Simulation summary

Y3Ge2S3 (space group I4/mmm)
functional: r2SCAN+rVV10
share of sunlight that a flat surface absorbs: 53 %
plasmonic quality −ε1/ε2 at 633 nm: 0.00
reflectance at 633 nm: 37 %
transmittance of daylight through a film 10 nm thick: 57 %
contrast of the reflectance between polarisations at 633 nm: 2 points
ratio of the second-greatest to the greatest of the three principal plasma energies: 1

Li2NiSi (space group R-3m)
functional: r²SCAN
share of sunlight that a flat surface absorbs: 40 %
plasmonic quality −ε1/ε2 at 633 nm: 0.56
reflectance at 633 nm: 54 %
transmittance of daylight through a film 10 nm thick: 49 %
contrast of the reflectance between polarisations at 633 nm: 25 points
mean ε2 of the transitions between bands from 800 to 2500 nm: 26.1